DFT results

| Formula | Symmetry | System | Theory | Result | measured |
|---|---|---|---|---|---|
| h-ScN | - | - | r2SCAN meta-GGA | lattice parameter a 3.713 Å; unit-cell parameter c 4.487 Å | - |
| Ti₂Si₃C₅ | #156 | vanadium-for-Ti substitution (site 1 of 2), sublattice concentration 1/6 | r2SCAN meta-GGA | lattice parameter a 3.160 Å; unit-cell parameter c 13.09 Å; average distance from the dopant site to its 4 nearest neighbors 1.920 Å; ΔV_atom/V_atom -0.942 % | - |
| CrMn₂GaN | #25 | - | DFT-LDA | lattice parameter a 3.696 Å; unit-cell parameter b 3.715 Å; unit-cell parameter c 7.435 Å | - |
| BiSb₃Te₆ | #1 | - | PBE+D3(BJ) | lattice parameter a 4.300 Å; unit-cell parameter b 7.457 Å; unit-cell parameter c 10.29 Å | - |
| HfNbCN | R3m | B substituting for C, 1 in 7 | r2SCAN meta-GGA | lattice parameter a 3.192 Å; unit-cell parameter c 15.76 Å; average distance from the dopant site to its 6 nearest neighbors 2.255 Å; ΔV_atom/V_atom 0.640 % | - |
| TaV₄Cr | #216 | - | DFT (PBE) | lattice parameter a 6.989 Å | - |
| NbWAl10 | P312 | Cd substituting for Al (site 1 of 5), 2.5% Cd | r2SCAN meta-GGA | lattice parameter a 4.937 Å; unit-cell parameter c 8.901 Å; average distance from the dopant site to its 12 nearest neighbors 2.869 Å; ΔV_atom/V_atom 1.035 % | - |
| L10 NiFe | - | - | DFT (PBEsol) | lattice parameter a 2.468 Å; unit-cell parameter c 3.533 Å | a = 2.533, c = 3.582 Å (tetrataenite, X-ray diffraction) |
| Sn₃Ge₂SiN₈ | #6 | - | DFT (PBEsol) | lattice parameter a 8.235 Å; unit-cell parameter b 3.209 Å; unit-cell parameter c 8.305 Å | - |
| GaN | - | - | DFT (PBEsol) | lattice parameter a 3.183 Å; unit-cell parameter c 5.185 Å; density ρ 6.114 g/cm³; average nearest-neighbor distance 1.946 Å; minimum distance between any two atoms 1.946 Å | a = 3.189, c = 5.182 Å (hexagonal, 300 K), density = 6.1 g/cm³ (298 K) |
| NiAl₃ | #187 | Cu-for-Ni substitution, doped with 25% copper | DFT (PBEsol) | lattice parameter a 2.803 Å; unit-cell parameter c 8.429 Å; average distance from the dopant site to its 6 nearest neighbors 2.498 Å; ΔV_atom/V_atom 0.974 % | - |
| Y₂ScGaN₄ | #160 | - | DFT (PBEsol) | lattice parameter a 3.287 Å; unit-cell parameter c 31.43 Å | - |
| Cd₃SeTe₂ | #156 | - | DFT (PBE) | lattice parameter a 4.585 Å; unit-cell parameter c 11.22 Å | - |
| Ni2Au2In3Sn3 | P3m1 | Ga substituting for Sn (site 3 of 3), 11.1% Ga | DFT (PBEsol) | lattice parameter a 4.246 Å; unit-cell parameter c 13.02 Å; average distance from the dopant site to its 9 nearest neighbors 2.848 Å; ΔV_atom/V_atom -0.810 % | - |
| Nb₃Co₈ | #12 | - | DFT (PBE) | lattice parameter a 8.291 Å; unit-cell parameter b 3.636 Å; unit-cell parameter c 9.419 Å; density ρ 9.090 g/cm³; average nearest-neighbor distance 2.535 Å; angle β between the conventional lattice vectors a and c 105.1 ° | - |
| TiCuAl₄ | #119 | Pd-for-Cu substitution, sublattice concentration 1/4 | DFT (PBE) | lattice parameter a 3.942 Å; unit-cell parameter c 23.55 Å; average distance from the dopant site to its 12 nearest neighbors 2.796 Å; ΔV_atom/V_atom 0.477 % | - |
| ordered MoSe₁.₂₅S₀.₇₅ | #8 | P-for-Se substitution (site 2 of 5), doped with 10% phosphorus | r²SCAN+D3(BJ) | lattice parameter a 25.74 Å; unit-cell parameter b 3.256 Å; unit-cell parameter c 5.635 Å; average distance from the dopant site to its 3 nearest neighbors 2.395 Å; ΔV_atom/V_atom -1.543 % | - |
| Al₆AsP₂Sb₃ | #8 | Te-for-As substitution, sublattice concentration 1/4 | DFT (PBE) | lattice parameter a 7.258 Å; unit-cell parameter b 12.59 Å; unit-cell parameter c 7.246 Å; average distance from the dopant site to its 4 nearest neighbors 2.795 Å; ΔV_atom/V_atom 1.136 % | - |
| GaAlNAs | P3m1 | - | DFT (PBEsol) | lattice parameter a 3.520 Å; unit-cell parameter c 5.985 Å; density ρ 4.799 g/cm³; average nearest-neighbor distance 2.084 Å; minimum distance between any two atoms 1.969 Å | - |
| C54 TiSi2 | Fddd | Sb substituting for Si, under +2.4% of biaxial strain in the (001) plane, 6.25% Sb | DFT (PBE) | lattice parameter a 4.919 Å; unit-cell parameter b 8.463 Å; unit-cell parameter c 8.598 Å; average distance from the dopant site to its 10 nearest neighbors 2.813 Å; ΔV_atom/V_atom 1.011 % | - |
| In5Al3As2Sb6 | Pm | - | DFT (PBEsol) | lattice parameter a 8.886 Å; unit-cell parameter b 4.431 Å; unit-cell parameter c 12.49 Å; density ρ 5.184 g/cm³; average nearest-neighbor distance 2.642 Å; angle β between the conventional lattice vectors a and c 90.00 ° | - |
| GePBr | #5 | - | rev-vdW-DF2 | lattice parameter a 7.678 Å; unit-cell parameter b 11.77 Å; unit-cell parameter c 4.610 Å; density ρ 3.661 g/cm³; average nearest-neighbor distance 2.376 Å; average bond length from Ge to its 2 closest atoms 2.252 Å | - |
| CdI2-type SnSe₂ | - | I-for-Se substitution, sublattice concentration 1/18 | r²SCAN+D3(BJ) | lattice parameter a 3.844 Å; unit-cell parameter c 6.367 Å; average distance from the dopant site to its 3 nearest neighbors 3.060 Å; ΔV_atom/V_atom 3.534 % | - |
| Ge3Si3N8 | R-3m | In substituting for Si, 1 in 6 | DFT (PBEsol) | lattice parameter a 5.721 Å; unit-cell parameter c 14.07 Å; average distance from the dopant site to its 6 nearest neighbors 2.117 Å; ΔV_atom/V_atom 4.725 % | - |
| ZrTiMoN₃ | #6 | - | r2SCAN meta-GGA | lattice parameter a 5.461 Å; unit-cell parameter b 3.069 Å; unit-cell parameter c 7.625 Å; density ρ 7.200 g/cm³; average nearest-neighbor distance 2.107 Å; angle β between the conventional lattice vectors a and c 90.78 ° | - |
| InGaSbAs | #156 | - | DFT (PBE) | lattice parameter a 4.365 Å; unit-cell parameter c 7.197 Å; density ρ 5.330 g/cm³; average nearest-neighbor distance 2.596 Å; minimum distance between any two atoms 2.512 Å | - |
| Ni₄As₃Bi | #44 | - | DFT (PBEsol) | lattice parameter a 3.665 Å; unit-cell parameter b 11.08 Å; unit-cell parameter c 5.913 Å; density ρ 9.245 g/cm³; average nearest-neighbor distance 2.416 Å; minimum distance between any two atoms 2.320 Å | - |
| Li₂CdGeSe₄ | #121 | In-for-Cd substitution, sublattice concentration 1/5 | r2SCAN meta-GGA | lattice parameter a 5.828 Å; unit-cell parameter c 11.65 Å; average distance from the dopant site to its 4 nearest neighbors 2.645 Å; ΔV_atom/V_atom 0.871 % | - |
| InGaSSe | - | Cd-for-In substitution in a sheet, sublattice concentration 1/9 | DFT (PBE) | lattice parameter a 3.887 Å; thickness between the outermost atoms 5.038 Å; average distance from the dopant site to its 4 nearest neighbors 2.581 Å; per-atom area change ΔA/A_0 1.128 % | - |
| NbWTe₂Se₂ | - | sheet | DFT (PBEsol) | lattice parameter a 3.374 Å; unit-cell parameter b 5.943 Å; average nearest-neighbor distance 2.604 Å; thickness between the outermost atoms 3.870 Å; average bond length from Se to its 3 closest atoms 2.555 Å; average bond length from Te to its 3 closest atoms 2.761 Å | - |
| ordered Sb₂Se₁.₅Te₁.₅ | #8 | - | PBE+D3(BJ) | lattice parameter a 19.49 Å; unit-cell parameter b 4.148 Å; unit-cell parameter c 7.185 Å; density ρ 6.376 g/cm³; average nearest-neighbor distance 2.890 Å; angle β between the conventional lattice vectors a and c 97.09 ° | - |
| W2MoS6 | - | sheet | DFT-LDA | lattice parameter a 3.120 Å; unit-cell parameter b 16.21 Å; thickness between the outermost atoms 3.116 Å | - |